First-principles data

Task: estimate the rev-vdW-DF2 result for CdIn2GeSbAs3 in Cm (remark: doubtful: it includes the strain energy of another functional's geometry).
Answer: mixing energy relative to CdIn2GeAs4 and CdIn2GeSb4 in the I-42m structure 10.31 meV per atom